First-principles data

compound & system & theory & remark & result \\
\hline
the aqueous cleavage of the Si-N bond of Si(NHSiH3)2(NH2)-NHSiH3 (a cluster model of silicon nitride) by H3PO4 & 3 further explicit waters, etchant at 1 mol/L, associative path & ωB97M-V/C-PCM//B3LYP-D4 & this method missed its lab check & Gibbs energy of the reactant complex relative to the separated reactants (25 °C) -5.6 kJ/mol; Gibbs energy of the first transition state relative to the separated reactants (Si-O forms, 25 °C) 30.7 kJ/mol; Gibbs energy of the first intermediate relative to the separated reactants (adduct, 25 °C) -14.3 kJ/mol; Gibbs energy of the second transition state relative to the separated reactants (H transfer, 25 °C) -9.6 kJ/mol; Gibbs energy of the second intermediate relative to the separated reactants (adduct, 25 °C) -9.6 kJ/mol; Gibbs energy of the third transition state relative to the separated reactants (Si-N breaks, 25 °C) 3.8 kJ/mol \\
breaking of the In-N bond in [In(OH)$_{3}$-NH$_{2}$]⁻ (a model cluster for InN under alkaline conditions) by HCl in aqueous solution & 3 additional explicit water molecules, 1 M preassociated etchant, incoming ligand binds to the metal first & ωB97M-V/C-PCM//B3LYP-D4 & this method missed its lab check; includes the metal's uptake of water; the metal may hold too few waters & Gibbs energy of the reactant complex relative to the separated reactants (25 °C) -136.1 kJ/mol; Gibbs energy of the first transition state relative to the separated reactants (In-Cl forms, 25 °C) -116.2 kJ/mol; Gibbs energy of the intermediate relative to the separated reactants (with the bond whole and a new group other than water on the metal, 25 °C) -152.8 kJ/mol; Gibbs energy of the second transition state relative to the separated reactants (In-N breaks, 25 °C) -114.8 kJ/mol; Gibbs energy of the product complex relative to the separated reactants (25 °C) -134.8 kJ/mol \\
wet-etch step in which aqueous OH⁻ breaks the Ge-Si bond of Ge(OSiH$_{3}$)(SiH$_{3}$)$_{2}$-SiH$_{3}$ (cluster model for SiGe with native oxide on top) & explicit solvation by 3 further H2O, 1 mol dm⁻³ etchant, by an associative mechanism & ωB97M-V/C-PCM//B3LYP-D4 & this method missed its lab check & Gibbs energy of the reactant complex relative to the separated reactants (25 °C) 39.2 kJ/mol; Gibbs energy of the first intermediate relative to the separated reactants (adduct, 25 °C) 10.2 kJ/mol; Gibbs energy of the second intermediate relative to the separated reactants (with the bond broken and a new group on the center, 25 °C) 80.8 kJ/mol; Gibbs energy of the third transition state relative to the separated reactants (H transfer, 25 °C) 86.5 kJ/mol; Gibbs energy of the product complex relative to the separated reactants (25 °C) -4.8 kJ/mol \\
Si-H bond cleavage in SiH(SiH$_{3}$)$_{2}$-H (Si cluster model) by aqueous NH$_{3}$ & 3 more waters included explicitly, 1 mol dm⁻³ etchant, proceeds directly with no adduct & ωB97M-V/SMD//B3LYP-D4 & this method missed its lab check & Gibbs energy of the reactant complex relative to the separated reactants (25 °C) 28.9 kJ/mol; Gibbs energy of the intermediate relative to the separated reactants (with the bond broken and a new group on the center, 25 °C) 155.5 kJ/mol; Gibbs energy of the product complex relative to the separated reactants (25 °C) 19.1 kJ/mol \\
the aqueous oxidation of the Ge-H bond of GeH(GeH3)F-H (a cluster model of germanium) by H2O2 & 3 further explicit waters, etchant at 1 mol/L, multistep oxidation & r2SCAN-D4/SMD//B3LYP-D4 & this method missed its lab check & Gibbs energy of the reactant complex relative to the separated reactants (25 °C) 24.9 kJ/mol; Gibbs energy of the intermediate relative to the separated reactants (adduct, 25 °C) 55.1 kJ/mol; Gibbs energy of the second transition state relative to the separated reactants (H-O forms, Ge-H breaks and O-O breaks, 25 °C) 101.1 kJ/mol; Gibbs energy of the product complex relative to the separated reactants (25 °C) -362.1 kJ/mol \\
aqueous cleavage of the Si-Ge bond of Si(OSiH3)2(GeH3)-GeH3 (a cluster model of SiGe under its native oxide) by water & 3 additional explicit water molecules, pure water, direct pathway without an adduct & LC-ωPBE-D3(BJ)/SMD//B3LYP-D4 & this method missed its lab check & Gibbs energy of the reactant complex relative to the separated reactants (25 °C) 24.9 kJ/mol; Gibbs energy of the first transition state relative to the separated reactants (Si-O forms, Si-Ge breaks and H transfer, 25 °C) 87.0 kJ/mol; Gibbs energy of the intermediate relative to the separated reactants (with the bond broken and a new group on the center, 25 °C) 61.4 kJ/mol; Gibbs energy of the product complex relative to the separated reactants (25 °C) -80.9 kJ/mol \\
aqueous cleavage of the Sb-O bond of Sb(OH)2-OSb(OH)2 (a cluster model of the native oxide of a III-V compound of Sb) by F⁻ & explicit solvation by 3 further H2O, 1 mol dm⁻³ etchant, by an associative mechanism & r2SCAN-D4/SMD//B3LYP-D4 & this method missed its lab check & Gibbs energy of the reactant complex relative to the separated reactants (25 °C) 18.7 kJ/mol; Gibbs energy of the first transition state relative to the separated reactants (Sb-F forms, 25 °C) 21.1 kJ/mol; Gibbs energy of the first intermediate relative to the separated reactants (adduct, 25 °C) 12.4 kJ/mol; Gibbs energy of the second transition state relative to the separated reactants (2 H transfers, 25 °C) 42.3 kJ/mol; Gibbs energy of the second intermediate relative to the separated reactants (adduct, 25 °C) 41.8 kJ/mol; Gibbs energy of the third transition state relative to the separated reactants (H transfer, 25 °C) 42.0 kJ/mol \\
reaction of the F⁻ anion with the silicon nitride model compound Si(NH$_{2}$)F$_{2}$-N(SiH$_{3}$)$_{2}$ to break the Si–N bond under aqueous conditions & explicit solvation by 3 further H2O, 1 mol dm⁻³ etchant, by an associative mechanism & LC-ωPBE-D3(BJ)/SMD//B3LYP-D4 & this method missed its lab check & Gibbs energy of the reactant complex relative to the separated reactants (25 °C) 28.8 kJ/mol; Gibbs energy of the first transition state relative to the separated reactants (Si-F forms, 25 °C) 48.4 kJ/mol; Gibbs energy of the first intermediate relative to the separated reactants (adduct, 25 °C) -6.1 kJ/mol; Gibbs energy of the second transition state relative to the separated reactants (Si-O forms and 2 H transfers, 25 °C) 52.0 kJ/mol; Gibbs energy of the second intermediate relative to the separated reactants (adduct, 25 °C) -33.8 kJ/mol; Gibbs energy of the third intermediate relative to the separated reactants (adduct, 25 °C) 27.5 kJ/mol \\
the aqueous cleavage of the Ge-O bond of Ge(OH)3-OSiH3 (a cluster model of SiGe's oxide) by HF & 3 further explicit waters, etchant at 1 mol/L, associative path & r2SCAN-D4/SMD//B3LYP-D4 & this method missed its lab check & Gibbs energy of the reactant complex relative to the separated reactants (25 °C) 13.9 kJ/mol; Gibbs energy of the first transition state relative to the separated reactants (Ge-F forms and 2 H transfers, 25 °C) 25.1 kJ/mol; Gibbs energy of the first intermediate relative to the separated reactants (adduct, 25 °C) 8.5 kJ/mol; Gibbs energy of the second intermediate relative to the separated reactants (adduct, 25 °C) 14.9 kJ/mol; Gibbs energy of the third transition state relative to the separated reactants (Ge-O breaks, 25 °C) 25.2 kJ/mol; Gibbs energy of the product complex relative to the separated reactants (25 °C) 18.6 kJ/mol \\
Ti–N bond-breaking reaction of Ti(OH)$_{3}$-NHTi(OH)$_{3}$ (a cluster representing an oxidized titanium nitride surface) with Cl⁻ in water & with 3 extra explicit water molecules and 1 M etchant, route where the new group first attaches to the metal & ωB97M-V/C-PCM//B3LYP-D4 & this method missed its lab check; includes the metal's uptake of water; the metal may hold too few waters; forms with a further bridge, which can be much lower, were left out & Gibbs energy of the reactant complex relative to the separated reactants (25 °C) -23.0 kJ/mol; Gibbs energy of the first transition state relative to the separated reactants (Ti-Cl forms, 25 °C) 27.6 kJ/mol; Gibbs energy of the first intermediate relative to the separated reactants (with the bond whole and a new group other than water on the metal, 25 °C) 8.6 kJ/mol; Gibbs energy of the second transition state relative to the separated reactants (2 H transfers, 25 °C) 95.3 kJ/mol; Gibbs energy of the second intermediate relative to the separated reactants (with the bond whole and a new group other than water on the metal, 25 °C) -19.1 kJ/mol; Gibbs energy of the third transition state relative to the separated reactants (Ti-N breaks, 25 °C) -3.5 kJ/mol \\
the aqueous cleavage of the Si-O bond of Si(OSiH3)3-OH (a cluster model of SiO2) by two HF & 3 further explicit waters, etchant at 1 mol/L, its parts already together, associative path & ωB97M-V/SMD//B3LYP-D4 & this method missed its lab check & Gibbs energy of the reactant complex relative to the separated reactants (25 °C) 30.8 kJ/mol; Gibbs energy of the first transition state relative to the separated reactants (Si-F forms, 25 °C) 65.2 kJ/mol; Gibbs energy of the first intermediate relative to the separated reactants (adduct, 25 °C) 52.6 kJ/mol; Gibbs energy of the second transition state relative to the separated reactants (2 H transfers, 25 °C) 52.7 kJ/mol; Gibbs energy of the second intermediate relative to the separated reactants (adduct, 25 °C) 30.2 kJ/mol; Gibbs energy of the third transition state relative to the separated reactants (Si-O breaks, 25 °C) 38.9 kJ/mol \\
aqueous cleavage of the Si-H bond of SiH(SiH3)2-H (a cluster model of silicon) by acid hydrolysis with H3O⁺ & 3 more waters included explicitly, 1 mol dm⁻³ etchant, proceeds directly with no adduct & PBE0-D3(BJ)/SMD//B3LYP-D4 & this method missed its lab check; probably too high, as the hydronium must stay beside the bond & Gibbs energy of the reactant complex relative to the separated reactants (25 °C) 31.5 kJ/mol; Gibbs energy of the transition state relative to the separated reactants (Si-O forms, Si-H breaks and 2 H transfers, 25 °C) 133.5 kJ/mol; Gibbs energy of the product complex relative to the separated reactants (25 °C) 5.0 kJ/mol \\